First-principles data

S on Si's site next to interstitial O in diamond cubic Si (space group Fd-3m) (charge +2, Cs symmetry, atom: the defect's O, with 2 Si as neighbours) was studied in DFT (r2SCAN), where its Si–O–Si valence angle equals 152 °.